Within r2SCAN, Cr3Au [Pm-3n] is found to have a density of states within about 0.2 eV of the Fermi level of 1.088 states/eV per atom.
V3Mo2Cr4 [P-3m1] (+4.5% shear strain between [1-100] and [11-20]) was studied in EV93, where its computed band gap equals 0.00 eV.
MgCu5S3Te3 [P3m1] was studied in PET-OMAD-S (machine-learned potential), where its elastic constant C44 equals 2.25 GPa, its Poisson's ratio (Hill average) equals 0.468, its longitudinal speed of sound in a polycrystal equals 3.688 km/s, its transverse speed of sound in a polycrystal equals 0.911 km/s and its elastic Debye temperature equals 112.2 K.
Within PET-MAD-S 1.6 (machine-learned potential), Al4BAs4Sb [R3m] is found to have a lowest optical phonon at the zone centre (negative if imaginary) of 46.22 cm⁻¹.